H-adsorbed a-InGaZnO4 (surface density 5.2 H nm⁻², no preadsorbed species), 1.16 nm² cell / r²SCAN+rVV10 (remark: a rebuilt layer, which a real surface needn't reach; from a provisional projection; one patch of a glass that a learned potential made) / average Ga-O back-bond ICOHP before surface modification (bonds that stay intact, surface Ga that receives 1 added H) -5.82 eV / ⟨ICOHP⟩ of intact Ga–O backbonds, after modification, surface Ga with 1 added H -5.45 eV
initially bare amorphous HfO2, after adsorbing 7.5 HCl per nm², 1.20 nm² cell / r²SCAN+rVV10 (remark: a rebuilt layer, which a real surface needn't reach; from a provisional projection; one patch of a glass that a learned potential made) / average Hf-O back-bond ICOHP before surface modification (bonds that stay intact, surface Hf that receives 1 added Cl) -4.74 eV / ⟨ICOHP⟩ of intact Hf–O backbonds, after modification, surface Hf with 1 added Cl -4.62 eV
(0001) face of α-quartz (SiO2), originally adsorbate-free and capped by Si-O-Si bridges, with 7.0 × 10¹⁴ O atoms/cm² each replaced by 2 F, 1.44 nm² cell / r²SCAN+rVV10 (remark: a rebuilt layer, which a real surface needn't reach; from a provisional projection) / average Si-O back-bond ICOHP before surface modification (bonds that stay intact, surface Si that receives 2 added F) -9.26 eV / ⟨ICOHP⟩ of intact Si–O backbonds, after modification, surface Si with 2 added F -9.27 eV
initially bare m-ZrO2(-111) after adsorption of 0.8 HCl/nm², 1.33 nm² cell / r²SCAN+rVV10 (remark: from a provisional projection) / average Zr-O back-bond ICOHP before surface modification (bonds that stay intact, surface Zr that receives 1 added Cl) -4.45 eV / ⟨ICOHP⟩ of intact Zr–O backbonds, after modification, surface Zr with 1 added Cl -3.94 eV
hydroxyl-terminated anatase-phase TiO2(001) carrying 4.7 singly coordinated OH groups per nm², after 4.7 OH groups per nm² were each replaced by one F, 1.28 nm² cell / r²SCAN+rVV10 (remark: from a provisional projection) / average Ti-O back-bond ICOHP before surface modification (bonds that stay intact, surface Ti that receives 1 added F) -4.46 eV / ⟨ICOHP⟩ of intact Ti–O backbonds, after modification, surface Ti with 1 added F -4.32 eV
a rearranged form of bare β-Ga2O3(010), after adsorbing 10.2 HCl per nm², 1.37 nm² cell / r²SCAN+rVV10 (remark: a rebuilt layer, which a real surface needn't reach; from a provisional projection) / average Ga-O back-bond ICOHP before surface modification (bonds that stay intact, surface Ga that receives 1 added Cl) -4.77 eV / ⟨ICOHP⟩ of intact Ga–O backbonds, after modification, surface Ga with 1 added Cl -4.47 eV
originally bare (0001) face of alpha-Al2O3 with 10.2 oxygen atoms removed per square nanometer and 2 F put in place of each, 1.37 nm² cell / r²SCAN+rVV10 (remark: a rebuilt layer, which a real surface needn't reach; from a provisional projection) / average Al-O back-bond ICOHP before surface modification (bonds that stay intact, surface Al that receives 2 added F) -4.57 eV / ⟨ICOHP⟩ of intact Al–O backbonds, after modification, surface Al with 2 added F -4.84 eV
hydroxylated (0001) surface of wurtzite ZnO, bearing 5.6 bridging OH per nm², after uptake of 5.5 HCl per nm², 1.08 nm² cell / r²SCAN+rVV10 (remark: a rebuilt layer, which a real surface needn't reach; from a provisional projection; the polar slab has an unscreened field) / average Zn-O back-bond ICOHP before surface modification (bonds that stay intact, surface Zn that receives 1 added Cl) -2.01 eV / ⟨ICOHP⟩ of intact Zn–O backbonds, after modification, surface Zn with 1 added Cl -1.96 eV